{"compound": "amorphous GeO2", "system": "reaction Ge-O + NH3 → Ge-NH2 + H-O of one molecule with one Ge-O bond, at one 1.75 Å bond picked for a low transition state, with the attacked Ge bonded to 4 O, and the leaving O to 2 Ge at an angle of 160° to the bond, in the product", "method": "r2SCAN+rVV10", "remark": "a learned potential made the glass; the product is barely a minimum", "distance between the attacked Ge and the leaving O [Å]": 3.03, "Ge–N distance (attacked atom to the molecule's N) [Å]": 1.84, "r(N_mol···H_transferred) [Å]": 1.47, "interatomic distance between the departing O and the migrating H [Å]": 1.05}